Calculated properties

crystal & symmetry & theory & net magnetic moment [μB per atom] \\
\hline
La2Hf4O11 & #8 & r2SCAN & 0.00 \\
MnSe & #129 & r2SCAN & 0.00 \\